1. BaTiO3 (barium metatitanate) (P4mm), (1 0 1) facet, tetragonal perovskite structure, 17.2 Å slab, relaxed in the 1×1 cell, cut between atomic planes 0.05 Å apart, with O outermost on both sides, on one of the slab's two faces, for the outermost O atom: DFT-r2SCAN (remark: in r2SCAN the structure is unstable, or nearly so, even before it's strained; may depend on the slab's thickness) distance from oxygen to the closest titanium atom (greater of 2 distinct values) 1.733 Å